{"formula": "V2FePt6", "sg": "P-62m", "xc": "mBEEF", "remark": "not the ground state; doubtful", "density of states within about 0.2 eV of the Fermi level [states/eV per atom]": 0.657, "spin polarisation near the Fermi level [%]": -7.93, "largest spin moment on one atom [μB]": 3.247}